First-principles data

compound & method & shortest distance across [Å] & interface dipole [eV] \\
\hline
cubic Sr3SnO(110)/zinc-blende BN(110) & r²SCAN+rVV10 & 2.74 & -1.75 \\